Simulation summary

compound & space group & case & method & remark & result & measured \\
\hline
GeSi5N8 & I-4 & Bi substituting for Si (site 1 of 2), 1 in 10 & DFT (PBEsol) & doubtful & substitution energy 6.10 eV & - \\
monoclinic AgSe & C2/c & (010) surface plane, 4.1 Å film & DFT (PBEsol) & - & electron work function 5.27 eV & - \\
rhombohedral ordered Mg$_{0.2}$Cd$_{0.8}$Se$_{0.6}$Te$_{0.4}$ & R3m & (11$\bar{2}$0) surface plane, 6.6 Å film & DFT (PBEsol) & - & electron affinity χ 3.91 eV & - \\
SnGeSi4 & Imm2 & - & PET-MAD-S 1.6 (machine-learned potential) & without LO-TO splitting & highest phonon wavenumber at q = 0 (without LO–TO splitting) 487 cm⁻¹ & - \\
Ti3NbCo8 & P-4m2 & - & DFT (PBEsol) & - & calculated bandgap 0.00 eV & - \\
Si & - & - & revPBE & - & bulk elastic modulus 86 GPa & bulk modulus = 98.8 GPa (diamond) \\
Ba3TaNbO8 & R3m & - & DFT (PBEsol) & - & calculated bandgap 4.45 eV & - \\
hexagonal LiIr & P$\bar{6}$m2 & (11$\bar{2}$0) surface plane, 5.3 Å film & DFT-LDA & - & electron work function 3.87 eV & - \\